First-principles data

HSE06 hybrid DFT gives a defect pair of Mn incorporated on the Ga sublattice and the Li interstitial in gallium nitride (GaN) (charge 0, spin 5/2, about Cs symmetry, nucleus: Ga with 4 N at 1.90 to 2.02 Å and 1 Li at 2.33 Å, 3.42 Å from the atom with the most spin, mean of 2 alike) (remark: the isotropic part lacks core polarization) a principal ⁶⁹Ga hyperfine value (smallest in size) of 11.0 MHz, a principal ⁶⁹Ga hyperfine value (middle in size) of 11.5 MHz and a principal ⁶⁹Ga hyperfine value (largest in size) of 13.3 MHz.